DFT results

* PdSi (Pnma, no. 62), MnP-type, b < a < c, (001)[010] shear, all other stress components relaxed: RPBE (remark: the same calculation in r2SCAN missed its lab check; in r2SCAN an instability sets in before the peak) theoretical shear strength at the first true-stress peak 7.43 GPa
* TaAl3 (I4/mmm, no. 139), D0₂₂, ideal shear in the (001)[010] system, relaxed (other stresses zero): RPBE (remark: the same calculation in r2SCAN missed its lab check; in r2SCAN an instability sets in before the peak) theoretical shear strength at the first true-stress peak 16.0 GPa
* PtAl2 (Fm-3m), fluorite-type structure, under a constant hydrostatic tension of 2 GPa, in shear on (001) along [110], other stresses relaxed, stress and strain counted from the hydrostatic state: PBEsol (remark: not checked against measurements; in r2SCAN an instability sets in before the peak; the crystal gives way abruptly) theoretical shear strength at the first true-stress peak 11.1 GPa, engineering shear strain γ at the ideal shear strength 35.9 %
* AlN (F-43m), in shear on (111) along [-1-12], other stresses relaxed: HSE06 on r2SCAN geometries (remark: the same calculation in r2SCAN missed its lab check; in r2SCAN an instability sets in before the peak) estimated ideal shear strength (ISS) at the peak strain from r2SCAN 36.6 GPa
* GaAs (F-43m), ordered alloy with Mn on 1 of 8 Ga sites, neutral Ga7MnAs8 cell of symmetry F-43m, in shear on (111) along [11-2], other stresses relaxed: r2SCAN (remark: not checked against measurements; earlier instabilities weren't tested) theoretical shear strength at the first true-stress peak 5.44 GPa, engineering shear strain γ at the ideal shear strength 33.3 %, relative change in ideal shear strength τ_max vs. the pure host -14.3 %
* SiO2 (P41212, no. 92), tetragonal α-cristobalite, [100] shear on (010) planes, relaxed in all other stresses: HSE06 on r2SCAN geometries (remark: the same calculation in r2SCAN missed its lab check; in r2SCAN an instability sets in before the peak) estimated ideal shear strength (ISS) at the peak strain from r2SCAN 17.3 GPa
* CuPd (Pm-3m, no. 221), shear plane (110), shear direction [1-11], remaining stresses zero: r2SCAN (remark: this method missed its lab check; so low a stress is rough, and there may be a later peak; in r2SCAN an instability sets in before the peak) theoretical shear strength at the first true-stress peak 1.41 GPa, normalized ideal shear strength τ_max/G 0.052
* Pt2Si (I4/mmm, no. 139), shear plane (010), shear direction [100], remaining stresses zero: PBEsol (remark: the same calculation in r2SCAN missed its lab check; the crystal gives way abruptly) theoretical shear strength at the first true-stress peak 6.49 GPa
* Ni2Al3 (P-3m1), D513 structure, in shear on (11-20) along [0001], other stresses relaxed: RPBE (remark: the same calculation in r2SCAN missed its lab check; the indices depend on the axes' setting, which may be turned 180° about c from the usual one) theoretical shear strength at the first true-stress peak 11.6 GPa
* Ge (Fd-3m, no. 227), ordered alloy with Zn substituting for 1 of 16 Ge atoms, Ge15Zn (F-43m), uncharged cell, pure shear stress on (111) along [11-2], other stresses zero: r2SCAN (remark: not checked against measurements; earlier instabilities weren't tested) theoretical shear strength at the first true-stress peak 5.72 GPa, engineering shear strain γ at the ideal shear strength 35 %, relative change in ideal shear strength τ_max vs. the pure host -7.7 %
* TiN (Fm-3m, no. 225), shear plane (111), shear direction [11-2], remaining stresses zero: RPBE (remark: the same calculation in r2SCAN missed its lab check; in r2SCAN an instability sets in before the peak) theoretical shear strength at the first true-stress peak 43.2 GPa
* Pd (Fm-3m, no. 225), shear plane (111), shear direction [-1-12], remaining stresses zero: PBEsol (remark: the same calculation in r2SCAN missed its lab check; in r2SCAN an instability sets in before the peak) theoretical shear strength at the first true-stress peak 8.37 GPa